Computed values

ScF3(100) at its fivefold site, reaction Sc(HCOO)2* + F* → Sc vacancy + ScF(HCOO)2(g) at a top Sc atom (originally bonded to 5 F), 1.62 nm² cell
functional: ωB97M-V//r²SCAN+rVV10
remark: not checked against measurements; a state may be metastable; the vacancy's form may be peculiar to r2SCAN+rVV10
desorption energy of the etch product: 5.99 eV

amorphous Al2O3 with 7.2 F per nm², reaction Al(OCH3)3* → Al vacancy + Al(OCH3)3(g) at a top Al atom (originally bonded to 2 O and 2 F), 1.11 nm² cell
functional: r²SCAN+rVV10
remark: not checked against measurements; a state may be metastable; one patch of a glass that a learned potential made; the surface is metastable, as it has a lower form
desorption energy of the etch product: 3.32 eV

non-crystalline GaF₃, reaction Ga(acac)* + 2 F* → Ga vacancy + GaF2(acac)(g) at a top Ga atom (originally bonded to 5 F), 1.39 nm² cell
functional: HSE06-D3(BJ)//r²SCAN+rVV10
remark: not checked against measurements; one site of one small amorphous model
desorption energy of the etch product: 2.66 eV

(0001) LaF₃, reaction La(hfac)3* → La vacancy + La(hfac)3(g) at a top La atom (originally bonded to 9 F), 1.33 nm² cell
functional: ωB97M-V//r²SCAN+rVV10
remark: not checked against measurements; a state may be metastable; crowded by its periodic images
desorption energy of the etch product: 5.58 eV

(101̄0) surface of fluorinated wurtzite-type ZnO, 11.9 F atoms/nm², reaction ZnI2* → Zn vacancy + ZnI2(g) at a top Zn atom (originally bonded to 4 F and 1 O), 1.34 nm² cell
functional: HSE06-D3(BJ)//r²SCAN+rVV10
remark: not checked against measurements; a state may be metastable; the surface is metastable, as it has a lower form
desorption energy of the etch product: 2.47 eV

fluorinated (1̄11)-oriented slab of monoclinic ZrO₂ with 18.0 × 10¹⁴ fluorine atoms per cm², reaction ZrBr* + 3 F* → Zr vacancy + ZrF3Br(g) at a top Zr atom (originally bonded to already come out onto the surface, 6.4 Å from its site, and has 6 F), in a rebuilt form of the surface, 1.33 nm² cell
functional: RPBE//r²SCAN+rVV10
remark: not checked against measurements; a state may be metastable; the surface has many rebuilt forms, and lower ones may exist; the surface is metastable, as it has a lower form
desorption energy of the etch product: 0.78 eV

fluorinated (1̄11)-oriented slab of monoclinic HfO₂ with 18.3 × 10¹⁴ fluorine atoms per cm², reaction Hf(OCH3)3* + F* → Hf vacancy + HfF(OCH3)3(g) at a top Hf atom (originally bonded to already come out onto the surface, 6.3 Å from its site, and has 6 F), in a rebuilt form of the surface, 1.31 nm² cell
functional: rev-vdW-DF2//r²SCAN+rVV10
remark: not checked against measurements; includes a rearrangement of the surface; the surface has many rebuilt forms, and lower ones may exist; the surface is metastable, as it has a lower form
desorption energy of the etch product: 2.86 eV

fluorinated (1̄11)-oriented slab of monoclinic HfO₂ with 18.3 × 10¹⁴ fluorine atoms per cm², reaction Hf(acac)* + 3 F* → Hf vacancy + HfF3(acac)(g) at a top Hf atom (originally bonded to already come out onto the surface, 6.3 Å from its site, and has 6 F), in a rebuilt form of the surface, 1.31 nm² cell
functional: rev-vdW-DF2//r²SCAN+rVV10
remark: not checked against measurements; the surface has many rebuilt forms, and lower ones may exist; the surface is metastable, as it has a lower form
desorption energy of the etch product: 2.82 eV

(100) HfF₄, reaction Hf(CO)* + 4 F* → Hf vacancy + HfF4(CO)(g) at a top Hf atom (originally bonded to 6 F), 1.52 nm² cell
functional: rev-vdW-DF2//r²SCAN+rVV10
remark: not checked against measurements
desorption energy of the etch product: 2.81 eV

(101̄4) NiCl₂, reaction Ni(CNCH3)* + 2 Cl* → Ni vacancy + NiCl2(CNCH3)(g) at a top Ni atom (originally bonded to 5 Cl), 1.44 nm² cell
functional: ωB97M-V//r²SCAN+rVV10
remark: not checked against measurements; another spin state is close in energy
desorption energy of the etch product: 3.34 eV

(001) SnF₄, reaction Sn(NH3)* + 4 F* → Sn vacancy + SnF4(NH3)(g) at a top Sn atom (originally bonded to 6 F), 1.65 nm² cell
functional: ωB97M-V//r²SCAN+rVV10
remark: not checked against measurements
desorption energy of the etch product: 4.44 eV

(101̄4) MgCl₂, reaction Mg(OiPr)2* → Mg vacancy + Mg(OiPr)2(g) at a top Mg atom (originally bonded to 5 Cl), 1.56 nm² cell
functional: HSE06-D3(BJ)//r²SCAN+rVV10
remark: not checked against measurements
desorption energy of the etch product: 4.50 eV

β-ZrF₄ (100) facet, reaction Zr(Me2amd)* + 3 F* → Zr vacancy + ZrF3(Me2amd)(g) (Me2amd = N,N'-dimethylacetamidinate) at a top Zr atom (originally bonded to 6 F), 1.54 nm² cell
functional: ωB97M-V//r²SCAN+rVV10
remark: not checked against measurements
desorption energy of the etch product: 4.15 eV

(112̄0) surface of α-AlF₃, reaction Al(acac)* + 2 F* → Al vacancy + AlF2(acac)(g) at a top Al atom (originally bonded to 5 F), 1.39 nm² cell
functional: HSE06-D3(BJ)//r²SCAN+rVV10
remark: not checked against measurements
desorption energy of the etch product: 4.23 eV

(100) LiF, reaction Li* + F* → Li vacancy + LiF(g) at a top Li atom (originally bonded to 5 F), 1.18 nm² cell
functional: RPBE//r²SCAN+rVV10
remark: not checked against measurements
desorption energy of the etch product: 3.25 eV

fluorinated β-Ga2O3(010), with 11.6 F per nm², reaction Ga(NH3)* + 3 F* → Ga vacancy + GaF3(NH3)(g) at a top Ga atom (originally bonded to 3 F and 2 O), 1.37 nm² cell
functional: RPBE//r²SCAN+rVV10
remark: not checked against measurements; the surface is metastable, as it has a lower form
desorption energy of the etch product: 2.37 eV

β-ZrF₄ (100) facet, reaction Zr(HCOO)4* → Zr vacancy + Zr(HCOO)4(g) at a top Zr atom (originally bonded to 6 F), 1.54 nm² cell
functional: rev-vdW-DF2//r²SCAN+rVV10
remark: not checked against measurements; a state may be metastable
desorption energy of the etch product: 3.45 eV

fluorinated (111) surface of cubic bixbyite Y₂O₃, 3.1 F atoms/nm², reaction Y(HCOO)* + 2 F* → Y vacancy + YF2(HCOO)(g) at a top Y atom (originally bonded to 3 O and 3 F), 1.94 nm² cell
functional: HSE06-D3(BJ)//r²SCAN+rVV10
remark: not checked against measurements; a state may be metastable
desorption energy of the etch product: 8.01 eV

(101̄4) CoCl₂, reaction Co(THF)2* + 2 Cl* → Co vacancy + CoCl2(THF)2(g) at a top Co atom (originally bonded to 5 Cl), 1.49 nm² cell
functional: ωB97M-V//r²SCAN+rVV10
remark: not checked against measurements
desorption energy of the etch product: 2.57 eV

clean MgO(100), reaction Mg(CF3COO)2* + 2 H* (on O) → Mg vacancy holding 2 H + Mg(CF3COO)2(g) at a top Mg atom (originally bonded to 5 O), 1.41 nm² cell
functional: rev-vdW-DF2//r²SCAN+rVV10
remark: not checked against measurements; a state may be metastable
desorption energy of the etch product: 3.04 eV

fluorinated (111) surface of cubic bixbyite In₂O₃, 3.4 F atoms/nm², reaction InBr3* → In vacancy + InBr3(g) at a top In atom (originally bonded to 3 O and 3 F), 1.78 nm² cell
functional: rev-vdW-DF2//r²SCAN+rVV10
remark: not checked against measurements; a state may be metastable
desorption energy of the etch product: 4.48 eV

adatom-bearing Co(0001), reaction Co(PF3)* → Co(PF3)(g) at the added Co atom (originally bonded to 3 Co), 1.31 nm² cell
functional: rev-vdW-DF2//r²SCAN+rVV10
remark: not checked against measurements; a state may be metastable; another spin state is close in energy
desorption energy of the etch product: 3.64 eV

ZnCl₂(100) (δ polymorph), reaction Zn(NMe2)* + Cl* → Zn vacancy + ZnCl(NMe2)(g) at a top Zn atom (originally bonded to 4 Cl), 1.82 nm² cell
functional: rev-vdW-DF2//r²SCAN+rVV10
remark: not checked against measurements
desorption energy of the etch product: 2.82 eV

clean CoO(100), reaction Co(hfac)2* + 2 H* (on O) → Co vacancy holding 2 H + Co(hfac)2(g) at a top Co atom (originally bonded to 5 O), 1.42 nm² cell
functional: RPBE//r²SCAN+rVV10
remark: not checked against measurements; a structure isn't fully relaxed; another spin state is close in energy; crowded by its periodic images
desorption energy of the etch product: -0.92 eV

(110) ZnF₂, reaction ZnI2* → Zn vacancy + ZnI2(g) at a top Zn atom (originally bonded to 5 F), 1.65 nm² cell
functional: rev-vdW-DF2//r²SCAN+rVV10
remark: not checked against measurements; a state may be metastable
desorption energy of the etch product: 2.05 eV

fluorinated rutile SnO₂(110) (9.3 F/nm²), reaction Sn(CH3)2* + 2 F* → Sn vacancy + SnF2(CH3)2(g) at a top Sn atom (originally bonded to 5 O and 1 F), 1.29 nm² cell
functional: RPBE//r²SCAN+rVV10
remark: not checked against measurements; a state may be metastable; sensitive to the slab's thickness
desorption energy of the etch product: 0.97 eV

non-crystalline AlOF, reaction Al(OCH3)* + 2 F* → Al vacancy + AlF2(OCH3)(g) at a top Al atom (originally bonded to 4 F and 2 O), in a rebuilt form of the surface, 1.39 nm² cell
functional: HSE06-D3(BJ)//r²SCAN+rVV10
remark: not checked against measurements; one site of one small amorphous model
desorption energy of the etch product: 5.71 eV

BaF2(111), reaction Ba(CH3)* + F* → Ba vacancy + BaF(CH3)(g) at a top Ba atom (originally bonded to 7 F), 1.48 nm² cell
functional: HSE06-D3(BJ)//r²SCAN+rVV10
remark: not checked against measurements
desorption energy of the etch product: 5.63 eV

MgF2(110), reaction Mg(CO)* + 2 F* → Mg vacancy + MgF2(CO)(g) at a top Mg atom (originally bonded to 5 F), 1.58 nm² cell
functional: HSE06-D3(BJ)//r²SCAN+rVV10
remark: not checked against measurements
desorption energy of the etch product: 6.03 eV

(101̄0) LaCl₃, reaction La(CH3)2* + Cl* → La vacancy + LaCl(CH3)2(g) at a top La atom (originally bonded to 8 Cl), 1.96 nm² cell
functional: HSE06-D3(BJ)//r²SCAN+rVV10
remark: not checked against measurements
desorption energy of the etch product: 4.59 eV

(111) CaF₂, reaction CaBr* + F* → Ca vacancy + CaFBr(g) at a top Ca atom (originally bonded to 7 F), 1.52 nm² cell
functional: ωB97M-V//r²SCAN+rVV10
remark: not checked against measurements
desorption energy of the etch product: 6.51 eV

(110) NiF₂, reaction Ni(CH3)2* → Ni vacancy + Ni(CH3)2(g) at a top Ni atom (originally bonded to 5 F), 1.20 nm² cell
functional: rev-vdW-DF2//r²SCAN+rVV10
remark: not checked against measurements; another spin state is close in energy; includes a rearrangement of the surface
desorption energy of the etch product: 3.02 eV